Computed values

- AuIn2 in Fm-3m, (110) surface, 4.6 Å film: DFT-LDA (remark: doubtful: it includes the strain energy of another functional's geometry) surface energy per unit area 0.9 J m⁻²
- Pb$_{4}$SeS$_{3}$ in Pm-3m: GGA-PBEsol computed occupied-unoccupied gap 0.125 eV
- HfZr$_{2}$SnSe$_{8}$ in C2/m: PBE+D3(BJ) mean density of states in a window of roughly ±0.4 eV centred on E$_{F}$ 0.171 states/eV per atom
- Ga3AlN4 in Cm, (010) surface, 7.9 Å film: HSE06@PBE electron affinity 3.2 eV